DFT results

[scalar-relativistic r²SCAN] isolated neutral Li–Y diatomic system, lowest electronic state found, spin-unrestricted: S² expectation value at an internuclear distance of 2.4 Å = 2.29
[r²SCAN+rVV10] wurtzite Al0.75Sc0.25N alloyed with Ga at 25% of the cation sites, stress-free, one quasi-random Al24Sc12Ga12N48 cell, single domain (remark: this method missed its lab check): piezoelectric coefficient d33 = 11.7 pm/V, piezoelectric coefficient d31 = -4.5 pm/V, piezoelectric coefficient d15 = -3.0 pm/V, effective piezoelectric coefficient d33,f of a clamped film along c = 7.30 pm/V
[ωB97X-D3(BJ)] activated complex in the gas-phase reaction between MoOCl4 and SiF(OSiH3)3 yielding MoOCl3F and SiCl(OSiH3)3, singlet path; second reactant: a molecular model of a fluoride; surface modeled: silica: absolute value of the imaginary frequency = 92 cm-1, overall charge on the first reactant's atoms by Hirshfeld (stockholder) partitioning = 0.24 e
[HSE06 on r²SCAN geometries] amorphous In-Ga-Zn oxide (In:Ga:Zn = 1:1:4), O atom (bonded to 1 Ga and 3 Zn; 3.63 Å from the defect) at interstitial H (charge +1; as a hydroxyl; nearest metals Zn at 2.5 Å, Zn at 2.5 Å, Zn at 2.6 Å, Zn at 2.7 Å and Ga at 3.2 Å) (remark: such values missed their lab check; a learned potential made the glass): C_Q(¹⁷O) = 2.03 MHz